First-principles data

According to DFT (r2SCAN), Al-terminated C2/m CuAl(20-1) with a flat, clean surface (cut with its top layer 0.51 Å above the next (Al) layer, termination variant 1, primitive surface cell, cell with β = 125°) has a Δd12/d12 of 32.2 %.
According to HSE06 on r2SCAN+rVV10 geometries, the 180° domain wall parallel to (10-10) in LiI (wurtzite, P6_3mc) (IDB* running along the zigzag direction) (remark: not checked against measurements; small changes of the gap are unreliable) has a calculated electronic band gap (of a single domain, on the supercell's k-mesh) of 5.41 eV, a calculated electronic band gap (with the walls, on the supercell's k-mesh) of 5.39 eV, a valence band maximum relative to that of a single domain of 0.03 eV and a conduction band edge energy referenced to the single-domain conduction band edge of 0.00 eV.